Calculated properties

| Crystal | Symmetry | System | Theory | Remark | Result |
|---|---|---|---|---|---|
| CoPt2Pd | No. 123 | ↑↓↑↓ spin order | DFT-PBEsol | - | largest atomic spin magnetic moment 1.657 μB; mean density of states in a window of roughly ±0.4 eV centred on EF 1.536 states/eV per atom |
| MgCdCoAs2O8 | P1 | +1.6% biaxial strain in the (001) plane | HLE17 | - | largest atomic spin magnetic moment 2.667 μB |
| HoIn2O4Cl | No. 123 | - | DFT-HSE06 | - | largest atomic spin magnetic moment 3.962 μB |
| Sr2RuPbO6 | No. 123 | - | DFT-PBEsol | doubtful | largest atomic spin magnetic moment 1.661 μB |
| C32H22CuN8O4S4 | No. 1 | under 2 GPa | rVV10+SOC | - | largest atomic spin magnetic moment 0.317 μB; highest atom-resolved orbital moment mL in absolute value 0.012 μB |
| BaCaRuAlO6 | F-43m | - | r²SCAN+SOC | not the ground state | largest atomic spin magnetic moment 1.932 μB; highest atom-resolved orbital moment mL in absolute value 0.023 μB |
| ordered Ba0.5Sr0.5FeO3 | No. 123 | uud state | DFT-HSE06 | - | largest atomic spin magnetic moment 3.668 μB |
| BaCaRuBO6 | No. 216 | - | DFT-r2SCAN | not the ground state | largest atomic spin magnetic moment 1.612 μB |